At the SCAN level, monoclinic NaAlSe2 (No. 5) (-1.2% uniaxial strain along [010]) shows a calculated band gap E_g of 3.22 eV. According to DFT-LDA, NaBC (P-6m2) has a calculated band gap E_g of 0.39 eV. At the rev-vdW-DF2 level, Zn3GaAlS6 (R3m) shows a calculated band gap E_g of 0.00 eV. At the DFT (PBEsol) level, In4GaAs3Sb2 (R3m) (+1.5% biaxial strain in the (11-20) plane) shows a calculated band gap E_g of 0.00 eV. At the HSE06 hybrid DFT level, trigonal ZnSnSeO6 (No. 149) (on the lattice of CdSnSeO6) shows a calculated band gap E_g of 2.43 eV. At the GW (G0W0 from HSE06) level, hexagonal cesium bromide (No. 194) (started as wurtzite) shows a calculated band gap E_g of 6.99 eV. Measurements on CsBr (CsCl type, Pm-3m) find a band gap of 7.3 eV (mostly low-temperature values). At the HSE06 hybrid DFT level, trigonal In2AlP3 (No. 164) shows a calculated band gap E_g of 0.00 eV. According to DFT-LDA, orthorhombic SrCuNiZn2 (No. 63) has a calculated band gap E_g of 0.00 eV. According to HISS, tetragonal ruthenium dioxide (No. 136) (+3% biaxial strain in the (110) plane) has a calculated band gap E_g of 0.00 eV. Experiment gives unstrained RuO2 (rutile, P42/mnm) a band gap of 0 eV (metallic, no gap). According to revPBE0, rhombohedral CaAgSeCl (No. 166) (+3% biaxial strain in the (0001) plane) has a calculated band gap E_g of 3.35 eV. According to HSE06 hybrid DFT, In6P4SbAs (Cm) (+3% biaxial strain in the (010) plane, other dimensions held) has a calculated band gap E_g of 0.00 eV. At the SCAN0 level, ScInGaN3 (P3m1) shows a calculated band gap E_g of 3.80 eV.